Simulation summary

Q: What does mBJ give for triclinic CuLiPO4 (space group No. 2) (remark: doubtful)?
A: The calculated largest eigenvalue gap in the neighborhood of the Fermi level is 2.780 eV.

Task: estimate the PBE result for the (111) surface of Fe3Ge (space group Pm-3m) (6.2 Å film).
Answer: net magnetic moment μ 1.67 μB/atom

Q: What does LDA give for a neutral Li interstitial in Sn2GeSiO8 (space group C2) (24-atom cell, from the pure elements) (remark: doubtful: it includes the strain energy of another functional's geometry)?
A: The energy of formation is -0.59 eV.

Task: estimate the PBEsol result for Ta incorporated on the Ti sublattice in orthorhombic TiHf3C4 (space group No. 47) (1 in every 4 substituted).
Answer: cell parameter a 3.215 Å, lattice constant b 4.551 Å, lattice constant c 6.430 Å, ⟨dNN⟩ (dopant site, 6-fold coordination) 2.247 Å and lattice volume change on a per-atom basis 0.371 %

Task: estimate the PBE result for Br substituting for Te in Li2GaAlTe4 (space group I-4) (25% Br).
Answer: lattice constant c 12.80 Å, ⟨dNN⟩ (dopant site, 4-fold coordination) 2.791 Å and lattice volume change on a per-atom basis 2.853 %

Task: estimate the PET-OMat-S (machine-learned potential) result for orthorhombic SnCa(0 1 0) (space group No. 63) (16.9 Å slab).
Answer: E_surf 0.38 J/m^2

Task: estimate the PBE result for a slab cut parallel to the (110) plane of AgLi (thickness ≈ 13 Å, Hf substituted for the outermost Li).
Answer: calculated band gap 0.00 eV

Task: estimate the PBE0@PBE result for θ-aluminum oxide(1 1 0) (11.4 Å slab).
Answer: calculated band gap 5.78 eV
In the lab, bulk Al2O3 (θ, C2/m) shows a band gap of 7.4 eV.

Q: What does revPBE give for Hf substituting for Zr in ZrTiCoSi2 (space group I-4m2) (1 in 5)?
A: The density of states N(E) averaged over approximately EF ± 0.4 eV is 0.809 states/eV per atom, the spin polarization P close to the Fermi level is 24.56 %, the total spin magnetic moment of the cell is 5.895 Bohr magnetons and the maximum spin magnetic moment on a single atom is 0.709 Bohr magnetons.

Q: What does optB88-vdW give for monoclinic HfS3 (hafnium trisulfide) (space group No. 11)?
A: The electron effective mass m* is 0.64 m_e.

Task: estimate the rev-vdW-DF2 result for the (1 1 0) surface plane of tetragonal NbP (niobium phosphide) (space group No. 109) (7.1 Å slab) (remark: doubtful: it includes the strain energy of another functional's geometry).
Answer: E_surf 2.46 J/m^2

Task: estimate the PET-OMat-S+D3(BJ) (machine-learned potential) result for Bi incorporated on the Se sublattice (site 2 of 5) in monoclinic Sn2Hf2S3Se5 (space group No. 6) (1 in every 10 substituted).
Answer: ΔE_sub 1.24 eV

Q: What does PW91 give for the (010) surface of PtNiGeSi (space group P21/m) (7.2 Å film)?
A: The calculated band gap is 0.00 eV.

Q: What does HSE06 give for monoclinic Al3GaIn2P3As3(0 1 0) (space group No. 8) (18.2 Å slab)?
A: The electron affinity χ is 3.86 eV.

Task: estimate the PET-OMat-S+D3(BJ) (machine-learned potential) result for PbMg5Te2Se4 (space group Cm).
Answer: formation energy from the elements -0.91 eV atom⁻¹

Q: What does PBE give for trigonal Al2In(10-10) (space group No. 164) (13.3 Å slab)?
A: The work function is 3.96 eV.